DFT results

[r2SCAN+rVV10] Ba1 Nb1 Se5 Zr1 (P-1, #2) (remark: the magnetic order is undecided): magnetic moment = 0.00 Bohr magnetons per atom
[HSE06] Al4Ge3SiSe4 (Pm): calculated min. direct gap = 1.31 eV, calculated band gap including spin-orbit coupling = 1.18 eV
[r2SCAN+rVV10] (10-13) Ga1 Sb1 Sn1 surface (P63/mmc, #194): surface formation energy = 0.70 J/m²
[r2SCAN+rVV10] Co1 Nb8 Si2 Te8 (Pccm, #49): crystal density = 6.65 g/cm^3, cohesive energy = 5.31 eV per atom, DOS at EF = 0.18 per eV per atom
[r2SCAN] As1 Ca1 Li1 (Pnma, #62): magnetic moment = 0.00 Bohr magnetons per atom
[r2SCAN+U] FeIn2VO6 (Pca21): magnetic moment = 0.20 Bohr magnetons per atom
[r2SCAN] Ti4Mn2SiC5 (P63/mmc): crystal density = 5.22 g/cm^3, formation energy with respect to competing phases = 58 meV/atom, cohesive energy = 6.34 eV per atom, DOS at EF = 0.21 per eV per atom
[HSE06] Mg1 O4 Sc2 (Pbam, #55): calculated bandgap energy = 4.12 eV
[r2SCAN] Bi4 Se5 (P-3m1, #164): V/N = 30.7 A^3/atom
[HSE06+D3] Fe1 Se3 Sn1 (P-1, #2): magnetic moment = 0.00 Bohr magnetons per atom
[r2SCAN+rVV10] As2 Ga3 Sb1 (Cc, #9): crystal density = 5.46 g/cm^3, formation energy with respect to competing phases = 19 meV/atom, cohesive energy = 3.35 eV per atom
[r2SCAN] In2 N4 Si1 Zn1 (I-4, #82): crystal density = 6.22 g/cm^3, formation energy with respect to competing phases = 53 meV/atom, cohesive energy = 4.24 eV per atom
[r2SCAN] Al1 Mg1 N3 Sr2 (Cm, #8): V/N = 15.0 A^3/atom
[r2SCAN] Fe6CoRh2 (I4/mmm), (110) surface: surface formation energy = 2.48 J/m²
[r2SCAN+rVV10] Bi1 Sb1 Se4 (P-1, #2): crystal density = 6.48 g/cm^3, formation energy with respect to competing phases = 9 meV/atom, cohesive energy = 2.99 eV per atom
[r2SCAN] Ca1 Ir3 (Pc, #7): formation energy per atom = -0.35 eV per atom
[r2SCAN+rVV10] Cu2 F1 P1 Se4 (I4/mmm, #139): magnetic moment = 0.00 Bohr magnetons per atom
[r2SCAN+U] As1 Cu1 Sr1 (P63/mmc, #194): crystal density = 5.59 g/cm^3
[r2SCAN] Ge1 O4 Ta1 (Fmm2, #42): magnetic moment = 0.00 Bohr magnetons per atom
[HSE06] La2CuTiO6 (I-4m2): calculated bandgap energy = 1.79 eV
[r2SCAN+rVV10] As14 Cs8 Mo1 O4 (C2, #5): bulk elastic modulus = 12 GPa
[r2SCAN+rVV10] PtWCl6 (P-1): calculated min. direct gap = 0.47 eV
[r2SCAN] (102) Co1 Hf2 Mn1 surface (P4/mmm, #123): surface formation energy = 1.92 J/m²
[r2SCAN] MnCuGe (F-43m): crystal density = 6.74 g/cm^3, formation energy with respect to competing phases = 41 meV/atom, cohesive energy = 3.75 eV per atom, DOS at EF = 0.22 per eV per atom